Computed values

We ran DFT (r2SCAN) on Y2PtNi3Si4 (No. 115) and found that its lattice constant a is 3.968 angstrom and its lattice constant c is 9.635 angstrom.
We ran DFT (r2SCAN) on S_{Se} (6-fold site) in a sheet of Bi2Se2Te (substitution level 1/14) and found that its lattice constant a is 4.232 angstrom, its thickness excluding van der Waals radii is 7.120 angstrom, its average distance from the impurity site to the 6 nearest atoms is 3.049 angstrom and its relative variation of the area per atom is -0.311 %.
When In_{Al} (next to 3 As and 1 Sb) in ordered Ga0.4Al0.6As0.4Sb0.6 (No. 160) (substitution level 1/12) is calculated with DFT (r2SCAN), the lattice constant a is 4.240 angstrom, the lattice constant c is 51.87 angstrom, the average distance from the impurity site to the 4 nearest atoms is 2.705 angstrom and the volumetric strain based on volume per atom is 0.986 %.
When ordered In0.25Ga0.75Sb (No. 6) is calculated with DFT (r2SCAN), the lattice constant a is 7.255 angstrom, the lattice parameter b is 4.387 angstrom and the lattice constant c is 7.637 angstrom.